First-principles data

formula  space group  case  theory  remark  reciprocal of the direction-averaged inverse hole effective mass [m_0]
tetragonal ordered Hf0.5Ti0.5O2  #119  sheared by +0.75% between the [110] and [001] axes  PBE  doubtful  2.671